First-principles data

formula  symmetry  system  theory  result
L10 titanium monoaluminide  -  -  PBEsol  density of states within about 0.2 eV of the Fermi level 0.896 states/eV per atom; mean Fermi velocity 3.742 10⁵ m/s; Drude plasma energy (mean over directions) 4.928 eV; Drude plasma energy (in the basal plane) 5.103 eV; Drude plasma energy (along c) 4.559 eV; resistivity times mean free path, ρλ (mean over directions) 8.637 10⁻¹⁶ Ω m²
trigonal Nb2W  P-3m1  fixed WMo2 cell  BLYP  density of states within about 0.2 eV of the Fermi level 0.815 states/eV per atom; mean Fermi velocity 5.508 10⁵ m/s